formula & case & theory & remark & result \\
\hline
excess fluorine atom in a-Ti$_{47}$N$_{33}$O$_{20}$ & mean over cells, without zero-point energy & RPBE on rescaled r2SCAN geometries & not checked against measurements; a site's energy may be too low, if the glass itself settled; a most stable site has a host atom moved to another place, and a lower one may have been missed; the glass itself settled at a site, which makes this unsure; a cell of the glass isn't fully settled; a learned potential made the glass & dissolution energy per atom from gaseous F$_{2}$ at the most stable site -4.35 eV \\
an extra C atom in amorphous Ru70Ta30 & in one cell, at the most stable site, with nearby atoms Ru 2.05, Ru 2.11, Ru 2.13, Ru 2.16, Ta 2.35, Ru 2.36, Ta 2.49 Å away, without zero-point energy & r2SCAN & not checked against measurements; a learned potential made the glass & dissolution energy at the most stable site, per atom, with diamond as reference -0.43 eV \\
excess fluorine atom in a-Ta$_{4}$N & in one cell, at the most stable site, with nearby atoms Ta 2.21, Ta 2.23, Ta 2.49, Ta 2.55 Å away, without zero-point energy & PBEsol on rescaled r2SCAN geometries & not checked against measurements; a most stable site has a host atom moved to another place, and a lower one may have been missed; a learned potential made the glass & dissolution energy per atom from gaseous F$_{2}$ at the most stable site -3.00 eV \\
excess chlorine atom in a-W$_{36}$Si$_{14}$N$_{50}$ & in one cell, at the most stable site, with nearby atoms W 2.51, N 2.67, N 2.69, W 2.72, N 2.82 Å away, without zero-point energy & PBEsol on rescaled r2SCAN geometries & not checked against measurements; a cell of the glass isn't fully settled; a learned potential made the glass & dissolution energy per atom from gaseous Cl$_{2}$ at the most stable site -1.16 eV \\
excess oxygen atom in a-ZrB$_{2}$ & in one cell, at the most stable site, with nearby atoms Zr 2.15, Zr 2.16, Zr 2.16, Zr 2.30, Zr 2.49 Å away, without zero-point energy & PBEsol on rescaled r2SCAN geometries & not checked against measurements; a most stable site has a host atom moved to another place, and a lower one may have been missed; a learned potential made the glass & E$_{sol}$ (most stable site, per atom, vs. triplet O$_{2}$ gas) -3.75 eV \\
excess oxygen atom in a-Ta$_{4}$N$_{5}$ & in one cell, at the most stable site, with nearby atoms Ta 1.95, Ta 2.15, Ta 2.36 Å away, without zero-point energy & RPBE on rescaled r2SCAN geometries & not checked against measurements; a most stable site has a host atom moved to another place, and a lower one may have been missed; a learned potential made the glass & E$_{sol}$ (most stable site, per atom, vs. triplet O$_{2}$ gas) -3.75 eV \\
excess nitrogen atom in a-Ru$_{80}$P$_{20}$ & in one cell, at the most stable site, with nearby atoms Ru 1.91, Ru 1.91, Ru 1.95, Ru 1.99 Å away, without zero-point energy & r2SCAN & not checked against measurements; a learned potential made the glass & dissolution energy per atom from gaseous N$_{2}$ at the most stable site 0.29 eV \\
an extra Br atom in amorphous TaN & in one cell, at the most stable site, with nearby atoms Ta 2.55, N 2.81, N 2.84, N 2.86, Ta 2.86, Ta 2.92, Ta 3.00, Ta 3.06, Ta 3.14 Å away, without zero-point energy & RPBE on rescaled r2SCAN geometries & not checked against measurements; a learned potential made the glass & dissolution energy per atom from gaseous Br$_{2}$ at the most stable site 0.45 eV \\
excess oxygen atom in a-Pd$_{80}$Si$_{20}$ & mean over cells, without zero-point energy & PBEsol on rescaled r2SCAN geometries & not checked against measurements; a learned potential made the glass & E$_{sol}$ (most stable site, per atom, vs. triplet O$_{2}$ gas) -0.66 eV \\
an extra O atom in amorphous Ru50Ti50 & mean over cells, without zero-point energy & r2SCAN & not checked against measurements; a learned potential made the glass & E$_{sol}$ (most stable site, per atom, vs. triplet O$_{2}$ gas) -4.43 eV \\
excess fluorine atom in a-Ti$_{42}$C$_{17}$N$_{41}$ & in one cell, at the most stable site, with nearby atoms Ti 2.01, Ti 2.07, Ti 2.26 Å away, without zero-point energy & PBEsol on rescaled r2SCAN geometries & not checked against measurements; the glass itself settled at a site, which makes this unsure; a most stable site has a host atom moved to another place, and a lower one may have been missed; a learned potential made the glass & dissolution energy per atom from gaseous F$_{2}$ at the most stable site -4.21 eV \\
an extra Cl atom in amorphous Ru37Ta37N26 & in one cell, at the most stable site, with nearby atoms Ru 2.40, Ta 2.47, Ru 2.55, Ta 2.76, Ta 2.86, Ta 3.07, Ta 3.13 Å away, without zero-point energy & r2SCAN & not checked against measurements; a most stable site has a host atom moved to another place, and a lower one may have been missed; a learned potential made the glass & dissolution energy per atom from gaseous Cl$_{2}$ at the most stable site 0.74 eV \\
excess oxygen atom in a-TiB$_{2}$ & in one cell, at the most stable site, with nearby atoms Ti 1.92, Ti 1.96, Ti 1.99, Ti 2.12 Å away, without zero-point energy & r2SCAN & not checked against measurements; a learned potential made the glass & E$_{sol}$ (most stable site, per atom, vs. triplet O$_{2}$ gas) -3.94 eV \\
excess carbon atom in a-WN & mean over cells, without zero-point energy & RPBE on rescaled r2SCAN geometries & not checked against measurements; a most stable site has a host atom moved to another place, and a lower one may have been missed; a cell of the glass isn't fully settled; a learned potential made the glass & dissolution energy at the most stable site, per atom, with diamond as reference 0.06 eV \\
excess oxygen atom in a-TaC & in one cell, at the most stable site, with nearby atoms Ta 2.02, Ta 2.02, Ta 2.06 Å away, without zero-point energy & RPBE on rescaled r2SCAN geometries & not checked against measurements; a site's energy may be too low, if the glass itself settled; a most stable site has a host atom moved to another place, and a lower one may have been missed; a learned potential made the glass & E$_{sol}$ (most stable site, per atom, vs. triplet O$_{2}$ gas) -3.29 eV \\
excess oxygen atom in a-Ni$_{50}$Zr$_{50}$ & in one cell, at the most stable site, with nearby atoms Zr 2.25, Zr 2.32, Zr 2.33, Zr 2.33, Zr 2.33, Zr 2.35 Å away, without zero-point energy & RPBE on rescaled r2SCAN geometries & not checked against measurements; a site's energy may be too low, if the glass itself settled; a most stable site has a host atom moved to another place, and a lower one may have been missed; a learned potential made the glass & E$_{sol}$ (most stable site, per atom, vs. triplet O$_{2}$ gas) -4.63 eV \\
excess chlorine atom in a-Ta$_{50}$Si$_{20}$N$_{30}$ & in one cell, at the most stable site, with nearby atoms Ta 2.54, Ta 2.60, N 2.72, Ta 2.77, Ta 2.87, N 2.88, Ta 2.88, N 2.92 Å away, without zero-point energy & RPBE on rescaled r2SCAN geometries & not checked against measurements; a site's energy may be too low, if the glass itself settled; a most stable site has a host atom moved to another place, and a lower one may have been missed; a learned potential made the glass & dissolution energy per atom from gaseous Cl$_{2}$ at the most stable site 0.53 eV \\